1. CsHgBrI2(010) (P21/m), film 16.8 angstroms in thickness: HSE06 ionisation energy 6.67 eV
2. ScInS3 (Cmc21), two-dimensional (2D) nanosheet, 2 layers thick: LDA ionisation energy 6.60 eV
3. CsSnSe3(100) (P-1), film 11.8 angstroms in thickness: HSE06 ionisation energy 5.71 eV
4. SrCaTi2O6(100) (I-42m), film 10.8 angstroms in thickness: PBEsol ionisation energy 6.33 eV